{"compound": "gas-phase dissociative ionization e⁻ + Pt(OH)(acac) → Pt(acac) + OH⁺ + 2 e⁻", "system": "acac: acetylacetonato", "method": "r²SCAN-D4//ωB97X-D3(BJ)", "remark": "not checked against measurements", "thermochemical threshold E_th(0 K) [eV]": 16.77}
{"compound": "hexagonal Ta2AlC", "space_group": "No. 194", "system": "boron trapped by the carbon vacancy", "method": "PBEsol on rescaled r²SCAN geometries", "remark": "not checked against measurements; the lowest interstitial has a host atom off its site, which may take a high barrier to reach; in the undisturbed crystal it would dissolve less, bind to vacancies more strongly and perhaps move faster", "log10 of the vacancy concentration per host atom required to trap 50% of the B at 100 °C": -43.3, "log10 of the vacancy concentration per host atom required to trap 50% of the B at 400 °C": -23.9, "log10 of the vacancy concentration per host atom required to trap 50% of the B at 800 °C": -14.9}
{"compound": "rhombohedral Bi2Se3", "space_group": "No. 166", "system": "Mg_Bi defect, atoms exchanged with reservoirs of the pure elements", "method": "rev-vdW-DF2 with HSE06 band edges", "remark": "not checked against measurements", "formation energy (E_F = E_g/2) [eV]": -1.34, "lowest-formation-energy charge state at midgap [e]": -1}
{"compound": "organosilicate glass (SiCOH) with 25% of its bridges as Si-CH2-Si (Si32C16O48H32 model)", "system": "one HF molecule, at one cell's bottleneck, in a ring of 11 Si, 5 C and 6 O atoms, centred 1.52 Å from the nearest atom of the undisturbed glass, closest contact F to H 2.17 Å", "method": "r²SCAN on r²SCAN+rVV10 geometries", "remark": "not checked against measurements; the glass is a bond-switching model", "E_TS − E_gas for permeation (TS: highest point of the easiest path through the glass, gas: free-gas reference state) [eV]": -0.02, "diffusion activation energy E_D (maximum along the most favourable pathway through the glass, measured from the most stable site) [eV]": 0.45}
{"compound": "Nb", "space_group": "Im-3m", "system": "H-O pair (interstitial H and interstitial O), 108-site supercell, 4.08 Å apart, sharing 1 host neighbour, H beside 4 Nb, O beside 6 Nb", "method": "r2SCAN", "remark": "not checked against measurements", "binding energy of the complex (positive if association is favoured) [eV]": 0.059}
{"compound": "B diffusion along the Σ3 (110) twist grain boundary in bcc Mo", "method": "RPBE", "remark": "the same calculation in r2SCAN missed its lab check", "Q ∥ [1-12] (incl. any defect formation) [eV]": 1.58, "Q ∥ [1-1-1] (incl. any defect formation) [eV]": 1.82, "activation energy in the easiest direction minus the bulk value [eV]": 0.38, "activation enthalpy of s·δ·D_gb relative to volume diffusion, lowest-energy direction [eV]": -0.79}
{"compound": "wurtzite GaN", "space_group": "No. 186", "system": "(Fe_Ga–Li_i) defect complex, charge 0, spin 2, about Cs symmetry, nucleus: Ga with 4 N at 1.91 to 1.97 Å, 3.19 Å from the atom with the most spin", "method": "r²SCAN on HSE06 geometries", "e²qQ/h for ⁶⁹Ga [MHz]": -6.92, "site spin magnetisation (Voronoi-cell integration) [electrons]": 0.008}
{"compound": "4H-SiC", "space_group": "No. 186", "system": "C-site S neighboring Si-site vanadium, 4H polytype, charge +2, spin 1/2, on the quasi-cubic site of C and the quasi-cubic site of Si, about Cs symmetry, nucleus: Si with 4 C at 1.86 to 1.90 Å, 3.23 Å from the atom with the most spin, mean of 2 alike", "method": "DD-PBE0 on HSE06 geometries", "site spin magnetisation (Voronoi-cell integration) [electrons]": 0.004}